Calculations on FeNi2Au (R-3m, #166) (+0.75% biaxial strain in the (0001) plane) with r²SCAN yield a near-Fermi-level density of states (DOS, window half-width ≈ 0.2 eV) of 0.833 states/eV per atom, a Fermi velocity averaged over the Fermi surface of 3.786 10⁵ m/s, a degree of spin polarisation around EF of -66.97 % and a maximum spin magnetic moment on a single atom of 3.122 μB.
Calculations on Al5Te6 (C2/m, #12) (on the lattice of In5Te6) with optB88-vdW yield a calculated Eg of 0.00 eV.
With GGA-PBEsol, we obtain for BaPbTi2O6 (Pmm2) (remark: doubtful) a hole effective mass (harmonic mean over directions) of 0.874 m0.
Calculations on BaLaFeTaO6 (I-4) with WC yield a mean atomic volume of 13.0 Å^3/atom.